FePd6Bi (Fm-3m, cubic), (100) slab
functional: DFT (r2SCAN)
surface energy: 1.42 J/m2

Ag3SbS4 (I-42m, tetragonal), (001) slab
functional: DFT (r2SCAN)
surface energy: 0.25 J/m2

TiCrMn (Amm2, orthorhombic), (102) slab
functional: DFT (r2SCAN)
surface energy: 2.53 J/m2

Li3AgSe2 (Ibam, orthorhombic), (132) slab
functional: DFT (r2SCAN)
surface energy: 0.43 J/m2

Ba3Sb2O (Pbam, orthorhombic), (130) slab
functional: DFT (r2SCAN)
remark: may be polar
surface energy: 0.58 J/m2

BaCaSn (Pnma), (100) surface
functional: DFT (r2SCAN)
surface energy: 0.57 J/m2

PbMn2O6 (P-31m, trigonal), (10-11) slab
functional: r2SCAN+U
surface energy: 1.16 J/m2

TbRh2Ge2 (I4/mmm, tetragonal), (103) slab
functional: DFT (r2SCAN)
surface energy: 1.33 J/m2